DFT results

At the PBEsol on r2SCAN+rVV10 geometries level, perovskite SrTiO3 with 1 Y for Ti and 1 Nb for Ti in 8 formula units (lowest arrangement found, stress-free, space group P1, pseudocubic axes a ≤ b ≤ c) (remark: not checked against measurements) shows a mean Born effective charge of Sr along a of 2.53 e, a mean Born effective charge of Sr along b of 2.55 e, a mean Born effective charge of Sr along c of 2.56 e, a mean Born effective charge of Ti along a of 6.04 e, a mean Born effective charge of Ti along b of 6.21 e and a mean Born effective charge of Ti along c of 6.19 e.